Crystal; System; Functional; Remark; Reaction energy for dissociation at 0 K [eV]
the gas-phase dissociation SnMe3(GeH3)⁻ → SnMe2(GeH3)⁻ + CH3; -; ωB97M-V//ωB97X-D3(BJ); "not checked against measurements; the ion is at best metastable"; 0.76
gas-phase dissociation TiF4(py)⁻ (in loosely held pieces) → TiF3(py)⁻ + F; py: pyridine; ωB97M-V//ωB97X-D3(BJ); "not checked against measurements; a ground state's spin is unsure"; 5.51
gas-phase dissociation MgCpH⁻ → MgH⁻ + Cp; -; ωB97M-V//ωB97X-D3(BJ); "not checked against measurements; more diffuse functions might bind the anion more; the ion is at best metastable"; 2.58
gas-phase dissociation MoCp2Me⁺ → MoCpMe + Cp⁺; -; ωB97M-V//ωB97X-D3(BJ); "not checked against measurements; a ground state's spin is unsure"; 6.66
gas-phase dissociation TMDSO⁺ → CH3SiHOSiH(CH3)2⁺ (rearranged) + CH3; parent molecule: 1,1,3,3-tetramethyldisiloxane; ωB97M-V//ωB97X-D3(BJ); not checked against measurements; 0.69
the gas-phase dissociation VO2F⁻ → VOF + O⁻; -; ωB97M-V//ωB97X-D3(BJ); "not checked against measurements; unsure, as CCSD(T) disagrees"; 6.59
gas-phase dissociation GaMe2(OCH2CF3)⁺ → GaMe2 + OCH2CF3⁺ (rearranged); -; ωB97M-V//ωB97X-D3(BJ); not checked against measurements; 3.00
gas-phase cleavage of Rh(CO)(NH3)⁺ into Rh(NH3) and CO with charge retention on CO; -; ωB97M-V//ωB97X-D3(BJ); "not checked against measurements; a ground state's spin is unsure"; 9.80